DFT (r2SCAN) run on Lu2ThO4F2 [P-3m1] finished: V/N = 13.2 Å³/atom
DFT (r2SCAN) run on KGdPdO₃ [C2/m] finished: formation energy per atom = -2.17 eV/atom
PBEsol+DMFT at 600 K with a fixed double counting, paramagnetic run on B2 MnNi finished: paramagnetic DMFT band gap = 0.0 eV, maximum DMFT instantaneous local moment √⟨m_z²⟩ = 3.77 μB, largest long-time local moment (z component, paramagnetic DMFT) = 3.6 μB [experiment: MnNi (L1_0, P4/mmm): band gap = 0 eV (a metal, no gap)]
DFT (r2SCAN) run on IrZn₃ [P6₃/mmc] finished: formation energy per atom = -0.23 eV/atom